Simulation summary

crystal	symmetry	theory	remark	E_form [eV atom⁻¹]
Au2Ag3Zn6	#12	HSE06	doubtful: it includes the strain energy of another functional's geometry	-0.04
NaAgGa2Te4	#121	r²SCAN	-	-0.47
CaPdAgZn	#160	SCAN+rVV10	doubtful: it includes the strain energy of another functional's geometry	-0.41
CuNiZn2Si	#10	PBEsol	-	-0.22
Y2ZnSn	#11	HSE06	doubtful: it includes the strain energy of another functional's geometry	-0.66
Co6AgCu7	#38	PET-OMat-S (machine-learned potential)	-	0.14
ScCu2Ag3	#44	r²SCAN	-	-0.09
Na3Ba2CaSb2Bi	#38	HSE06	-	-0.93